* BiLa$_2$O$_2$PPd$_2$ (P4mm): mBEEF (remark: doubtful: it includes the strain energy of another functional's geometry) E$_{form}$ -2.02 eV atom⁻¹
* ordered Sb$_2$Te$_{0.5}$Se$_{2.5}$ (Cm): LDA E$_{form}$ -0.22 eV atom⁻¹
* AlSiCN (P3m1): GGA-PBEsol E$_{form}$ -0.86 eV atom⁻¹
* Mg$_6$ScY (P4/mmm): LDA E$_{form}$ -0.05 eV atom⁻¹
* HfNbBN (R3m): r²SCAN E$_{form}$ -1.11 eV atom⁻¹
* CsKRb2Na4Te4 (I4mm): r²SCAN E$_{form}$ -1.21 eV atom⁻¹
* lithium aluminum selenide (LiAlSe2) (#122): LDA E$_{form}$ -1.12 eV atom⁻¹
* PdPtScZn (I$\bar{4}$m2): WC (remark: doubtful: it includes the strain energy of another functional's geometry) E$_{form}$ -0.91 eV atom⁻¹
* KCsS (P63/mmc): r²SCAN E$_{form}$ -1.07 eV atom⁻¹
* In2AsPSe8 (P1): PET-MAD-S 1.6+D3(BJ) (machine-learned potential) E$_{form}$ -0.30 eV atom⁻¹
* KAgAu2Se2 (C2/m): GGA-PBEsol E$_{form}$ -0.36 eV atom⁻¹
* MgGaScSe2Te2 (C2, no. 5): r²SCAN E$_{form}$ -1.03 eV atom⁻¹
* Lu4S4TeSe (C2/m): PET-OMAD-S (machine-learned potential) E$_{form}$ -1.71 eV atom⁻¹
* TiNbPtAl5 (Pmm2): r²SCAN+rVV10 E$_{form}$ -0.56 eV atom⁻¹
* Cd$_5$HgTe$_6$ (P3m1): LDA E$_{form}$ -0.33 eV atom⁻¹
* CuGe$_2$NiY (I$\bar{4}$m2): r²SCAN E$_{form}$ -0.64 eV atom⁻¹